Computed values

## Ca₄P₂O(001) covered by MgO(100)
r²SCAN+rVV10 with HSE06 band edges results
valence offset (film less substrate): -3.05 eV
conduction offset (film less substrate): 1.61 eV

## ScAlN₂(110) [wurtzite (10-10)] covered by KI(100), lattice match 3
r²SCAN+rVV10 with HSE06 band edges results
valence offset (film less substrate): -1.16 eV
conduction offset (film less substrate): -0.662 eV

## Ag₂SiS₃(001) covered by PbF₄(001)
r²SCAN+rVV10 with HSE06 band edges results
valence offset (film less substrate): -2.80 eV
conduction offset (film less substrate): -1.55 eV

## InPO₄(010) covered by monoclinic HfO₂(10-1)
r²SCAN+rVV10 with HSE06 band edges results
valence offset (film less substrate): 1.29 eV
conduction offset (film less substrate): 2.42 eV